First-principles data

We ran RPBE on rescaled rev-vdW-DF2 geometries on a single S_Al defect 2.9 Å beneath the Al-terminated NiAl(100) surface (remark: the same calculation in rev-vdW-DF2 missed its lab check on pure metals; run without spin, though it may be magnetic) and found that its seg. energy (ref. like site at depth 5.7 Å, negative favors this site) is -0.59 eV.
When Au solute atom at an Re lattice site near the I2 SF on (0001) of rhenium in P63/mmc is calculated with PBEsol on r²SCAN geometries (remark: not checked against measurements), the segregation energy at the site closest to the fault plane (negative = bound) is 0.211 eV and the E_seg at the most stable site near the fault, negative for binding is 0.034 eV.